Calculated properties

Cd3Al2P4 in C2/c; PBEsol; S-wave velocity of the polycrystalline material: 2.385 km/s; Debye temperature from elastic constants: 283.9 K
LiZrCoPb in P4_2/mmc; HSE12 (remark: doubtful: it includes the strain energy of another functional's geometry); relative energy E_rel (reference: F-43m ordering): -40.10 meV per atom
CS2 in Pnma; HSE06+D3; mean atomic volume: 30 Å^3/atom
PtPd4Ag3Au in Imm2; MACE-MPA-0 (machine-learned potential); mean atomic volume: 17 Å^3/atom